Simulation summary

Calculations on Zr<sub>3</sub>S in Cmcm with r2SCAN yield a volume of 19.6 Å³/atom.
Calculations on LaNiCuSn<sub>2</sub> in P4/nmm with r2SCAN yield a volume of 20.8 Å³/atom.
With r2SCAN, we obtain for Al54AsN53 in R3 a volume of 10.6 Å³/atom.
With r2SCAN+rVV10, we obtain for BiZnO3 in R3 a volume of 12.5 Å³/atom.
Calculations on Ge<sub>64</sub>N in Cm (NM calculation) with r2SCAN yield a volume of 22.7 Å³/atom.
With r2SCAN, we obtain for stage-1 RbC<sub>8</sub> a volume of 13.3 Å³/atom.
Calculations on Hf8F in P-3m1 (no spin) with r2SCAN yield a volume of 20.5 Å³/atom.
With r2SCAN, we obtain for Ag<sub>24</sub>SeS<sub>7</sub>F<sub>8</sub> in R3 a volume of 17.9 Å³/atom.